Computed values

| formula | theory | remark | energy of reaction with all species adsorbed separately [eV] |
|---|---|---|---|
| surface reaction OCHC(O)O* + O* ⟶ OC(O)CO* + OH* on the Cu(111) slab | optB88-vdW//rev-vdW-DF2 | not checked against measurements | 0.15 |